Calculated properties

Q: What does r2SCAN give for the (121) orthorhombic calcium magnesium zinc nitride CaMg40Zn7N32 surface (space group Imm2) (remark: may be polar)?
A: The γ_surf is 1.42 J/m2.

Q: What does r2SCAN give for the (010) orthorhombic calcium hafnium oxide Ca2HfO4 surface (space group Pbca)?
A: The γ_surf is 1.22 J/m2.

Task: estimate the r2SCAN result for the (110) surface of Ba5P2O2 (space group Ima2).
Answer: γ_surf 0.56 J/m2

Task: estimate the r2SCAN result for the (150) orthorhombic AsBa2MgP surface (space group Cmc21).
Answer: γ_surf 0.65 J/m2